First-principles data

Within transition-state theory on rev-vdW-DF2//r2SCAN+rVV10, the reaction PHC(CH3)3* → PH* + H* + CH2C(CH3)2(g) (β-hydride elimination; the group's β H atom goes to a surface Ge atom that is two bonds from its site) at the two atoms of one dimer (Ge-PHC(CH3)3 and Ge-H) on otherwise adsorbate-free Si(001)-(2×1) capped by one monolayer of Ge (2.36 nm² simulation cell) (remark: not checked against measurements) is found to have a log₁₀ of the first-order rate constant for barrier crossing at 400 °C, in s⁻¹ of -2.1, a log₁₀ of the first-order rate constant for barrier crossing at 600 °C, in s⁻¹ of 1.4, a log₁₀ of the first-order rate constant for barrier crossing at 800 °C, in s⁻¹ of 3.6 and a log₁₀ of the first-order rate constant for barrier crossing at 1000 °C, in s⁻¹ of 5.2.